Computed values

1. silicon carbide [P63mc], substitutional Si on the C site at the C-core vacancy-type Frank partial, 4H polytype, b = 1/4[0001], ξ along ⟨11-20⟩, faulted (0001) plane, lowest-energy core among those searched, 12.3 Å line length per defect: r2SCAN meta-GGA (remark: this method missed its lab check in Si) Eb to the dislocation (q = 0, Eb > 0 attractive) 4.33 eV, Eb to the dislocation (q = +1, Eb > 0 attractive) 5.13 eV
2. silicon [Fd-3m], Ni on an interstitial site at the Shockley partial with a 90° angle between Burgers vector and dislocation line, Burgers vector 1/6⟨112⟩, line along ⟨110⟩, glide plane (111), core structure: glide set, with the single-period reconstruction, one defect per 15.4 Å of line: HSE06 on r²SCAN geometries (remark: the same calculation in r2SCAN missed its lab check; the clean core has a lower form, which was corrected for) segregation energy to the dislocation with EF at VBM + 0.1 eV, sign chosen so that positive means attraction 0.61 eV, segregation energy to the dislocation with EF at VBM + 0.98 eV, sign chosen so that positive means attraction 0.61 eV
3. gallium(III) arsenide [F-43m], O_As substitutional defect in the As core of a pure-edge Lomer dislocation, Burgers vector 1/2⟨110⟩, line along ⟨110⟩, glide plane (001), core structure: 5/7 ring, one defect per 16.0 Å of line: r2SCAN meta-GGA (remark: this method missed its lab check in Si; the clean dislocation would itself be charged; includes the potential of a charged line, which depends on the cell; the crystal between the cell's cores is strongly sheared) Eb to the dislocation (q = +1, Eb > 0 attractive) 1.43 eV
4. gallium(III) nitride [P63mc], In substituting for Ga at an a-type threading edge dislocation (TED), Burgers vector 1/3⟨11-20⟩, line along [0001], glide plane (1-100), core structure: 8 ring, one defect per 10.4 Å of line: dielectric-dependent r²SCAN hybrid on r²SCAN geometries (remark: the same calculation in r2SCAN missed its lab check in Si; the clean core has a lower form, which was corrected for) Eb to the dislocation (q = 0, Eb > 0 attractive) 1.41 eV
5. carbon [Fd-3m], C on an interstitial site at the 90° Lomer dislocation, Burgers vector 1/2⟨110⟩, line along ⟨110⟩, glide plane (001), core structure: 5/7 ring, one defect per 10.1 Å of line: r2SCAN meta-GGA (remark: this method missed its lab check in Si; the crystal between the cell's cores is strongly sheared) Eb to the dislocation (q = 0, Eb > 0 attractive) 6.19 eV, Eb to the dislocation (q = +1, Eb > 0 attractive) 5.80 eV, Eb to the dislocation (q = -1, Eb > 0 attractive) 7.42 eV
6. Ta [Im-3m], Bi on Ta's site at the 1/2⟨111⟩ 71° mixed dislocation, Burgers vector 1/2⟨111⟩, line along ⟨111⟩, glide plane (110), one defect per 8.5 Å of line: DFT (PBEsol) (remark: the same calculation in r2SCAN missed its lab check) dislocation binding energy Eb (Eb > 0 means attraction) 0.40 eV
7. aluminum nitride [P63mc], Ca replacing Al at a mixed edge–screw threading dislocation with an a+c Burgers vector, b = (1/3)⟨11-23⟩, u = [0001], gliding on (1-100), lowest-energy core of those found, linear defect density 1/(10.0 Å): dielectric-dependent r²SCAN hybrid on r²SCAN geometries (remark: the same calculation in r2SCAN missed its lab check in Si; may not be converged with the cell's size) Eb to the dislocation (q = -1, Eb > 0 attractive) 3.11 eV
8. GaP [F-43m], Ni on Ga's site at the Ga core of the perfect 60° dislocation, Burgers vector 1/2⟨110⟩, line along ⟨110⟩, glide plane (111), core structure: glide set, with a 5/7 ring and a single period, one defect per 15.4 Å of line: r2SCAN meta-GGA (remark: this method missed its lab check in Si) binding energy to the dislocation (positive = attractive) for a mid-gap Fermi level, charge state 0 at the core and -1 in the bulk 0.46 eV, Eb to the dislocation (q = 0, Eb > 0 attractive) 0.92 eV, Eb to the dislocation (q = -1, Eb > 0 attractive) 0.63 eV, Eb to the dislocation (q = -2, Eb > 0 attractive) 1.01 eV
9. indium(III) phosphide [F-43m], Ni_In substitutional defect in the In core of a pure-edge Lomer dislocation, Burgers vector 1/2⟨110⟩, line along ⟨110⟩, glide plane (001), core structure: 5/7 ring, one defect per 16.7 Å of line: HSE06 on r²SCAN geometries (remark: the same calculation in r2SCAN missed its lab check in Si; may be much too strong, as the cell's other dislocations add to the shear; the crystal between the cell's cores is strongly sheared) Eb to the dislocation (q = 0, Eb > 0 attractive) 0.90 eV
10. gallium antimonide [F-43m], F_i at the Ga-terminated core of the 90° Shockley partial, Burgers vector 1/6⟨112⟩, line along ⟨110⟩, glide plane (111), core structure: glide set, with the double-period reconstruction, one defect per 17.3 Å of line: dielectric-dependent r²SCAN hybrid on r²SCAN geometries (remark: the same calculation in r2SCAN missed its lab check in Si; depends on the cell, as carriers may sit on the other dislocation; an electronic state is unsure) binding energy to the dislocation (positive = attractive) for a mid-gap Fermi level, charge state 0 at the core and -1 in the bulk 1.11 eV